formula; space group; system; theory; remark; defect formation energy [eV]
monoclinic Y2GeSiO7; Cm, #8; neutral Ge_Si defect, 55 atoms per supercell, pure elements as reference; AM05; doubtful: it includes the strain energy of another functional's geometry; 3.69
orthorhombic TiHfSi4; Amm2, #38; neutral v_Ti defect, -2.4% biaxial strain in the (010) plane of the ordered structure, 30-atom supercell, referenced to the pure elements; LDA; doubtful: it includes the strain energy of another functional's geometry; 2.97
SiGe; Imm2; neutral H interstitial, 32-atom cell, Ge-rich; RPBE; doubtful: it includes the strain energy of another functional's geometry; 1.17
monoclinic Al3GaSc2N6; Cm, #8; neutral v_Sc defect (site 1 of 2), 36 atoms per supercell, pure elements as reference; r²SCAN; doubtful: it includes the strain energy of another functional's geometry; 9.84